First-principles data

AlGa₂NAs₂ [I4̄m2] by PET-OMat-S (machine-learned potential) → bulk elastic modulus 82 GPa
Cu₂AuAgCa₂Si₄ [C222] by PET-OMat-S (machine-learned potential) → bulk elastic modulus 86 GPa
CTiV [P3̄m1], superlattice period 2 + 2 by PBEsol → bulk elastic modulus 183 GPa
AgSc₂Si₂ [P4/mbm] by PBEsol → bulk elastic modulus 109 GPa
Fe₃Ti₂Y [P4/mmm] by PBEsol → bulk elastic modulus 159 GPa
PtZnLa₂O₆ [R3̄] by PET-OMat-S (machine-learned potential) → bulk elastic modulus 149 GPa
ordered Hf₀.₅Zr₀.₂₅Ti₀.₂₅S₂ [Pm] by PET-OMAD-S+D3(BJ) (machine-learned potential) → bulk elastic modulus 47 GPa
ordered AgAl₀.₅In₀.₅O₂ [C2/m] by PBEsol (remark: doubtful: it relaxed to a cell whose proportions differ from the given one's by over 8%) → bulk elastic modulus 141 GPa
AlCuPt₂ [Cmmm] by PBEsol → bulk elastic modulus 220 GPa
SnSi₃Ge₃C [Cm] by PBEsol → bulk elastic modulus 87 GPa
B₂PSb [I4̄2d] by r2SCAN → bulk elastic modulus 135 GPa
ordered InAs₀.₈Sb₀.₂ [Imm2] by PET-OMAD-S (machine-learned potential) → bulk elastic modulus 50 GPa
CdRu₂Hf [P4/mmm] by PBEsol → bulk elastic modulus 196 GPa
ordered CaMg₂S₀.₅Se₂.₅ [P1̄] by PBEsol → bulk elastic modulus 60 GPa
AgCu7 [P4/mmm] by EAM (force field) → bulk elastic modulus 114 GPa
SnZrO₄ [P2₁/c] by PBEsol → bulk elastic modulus 200 GPa
ordered In₀.₈Ga₀.₂N [R3̄m] by PET-MAD-S 1.6 (machine-learned potential) → bulk elastic modulus 196 GPa
In₄ZnPd [P4/mmm] by PBEsol → bulk elastic modulus 67 GPa
InCdScO₄ [R3m] by PBEsol → bulk elastic modulus 147 GPa
Bi₂STeSe [P2/m] by rVV10 → bulk elastic modulus 36 GPa
ZrMo2SiC4 [P3m1] by PBEsol → bulk elastic modulus 204 GPa
BaPtGa3 [I4mm] by HSE06 → bulk elastic modulus 67 GPa
distrontium silicate (Sr₂SiO₄) [P2₁/m] by HSE06 → bulk elastic modulus 65 GPa
GeSi₃C₃Sn [R3m] by PBEsol → bulk elastic modulus 141 GPa